reconstructed bare m-HfO2 (001), with O swapped for 2 F at 5.7 nm⁻², recoil ejection of HfF from the surface, kick along the outward normal to the group HfF as a whole, which has 3 Hf-O and 3 Hf-F bonds to the surface and whose Hf lies 1.69 Å below the highest atom, 1.06 nm² cell at 0 K
functional: PBEsol on r2SCAN geometries
remark: not checked against measurements
unrelaxed removal energy of neutral HfF (all atoms fixed): 20.30 eV

initially clean Mo(110) surface with N at a coverage of 1.2 × 10¹⁴ cm⁻², recoil ejection of N from the surface, kick along the outward normal to the N atom, which has 4 N-Mo bonds to the surface and is outermost, 0.84 nm² cell at 0 K
functional: RPBE on r2SCAN geometries
remark: the same calculation in r2SCAN missed its lab check on differences between elements' cohesive energies
unrelaxed binding energy of N (cost of removal as a neutral atom, all atoms fixed): 6.36 eV

p(2×2)-reconstructed Si(100) slab (initially adsorbate-free, tilted dimers) with HF added at an areal density of 3.4 nm⁻², recoil ejection of H from the surface, kick along the outward normal to the H atom, which has 1 H-Si bond to the surface and lies 0.08 Å below the highest atom, 1.18 nm² cell at 0 K
functional: r2SCAN
remark: this method missed its lab check on differences between elements' cohesive energies
unrelaxed binding energy of H (cost of removal as a neutral atom, all atoms fixed): 3.49 eV

fluorinated α-Al2O3(0001), with 15.3 bridging F per nm², then modified (O replaced by 2 F: 0.7 per nm²), recoil ejection of AlF from the surface, kick along the outward normal to the group AlF as a whole, which has 3 Al-F bonds to the surface and whose Al lies 1.63 Å below the highest atom, 1.37 nm² cell at 0 K
functional: RPBE on r2SCAN geometries
remark: not checked against measurements
unrelaxed removal energy of neutral AlF (all atoms fixed): 11.23 eV

initially bare Ge(100), with buckled dimers (p(2×2)), then modified (added Cl: 1.6 per nm²), recoil ejection of Cl from the surface, kick along the outward normal to the Cl atom, which has 1 Cl-Ge bond to the surface and is outermost, 1.28 nm² cell at 0 K
functional: PBEsol on r2SCAN geometries
remark: the same calculation in r2SCAN missed its lab check on differences between elements' cohesive energies
unrelaxed binding energy of Cl (cost of removal as a neutral atom, all atoms fixed): 3.86 eV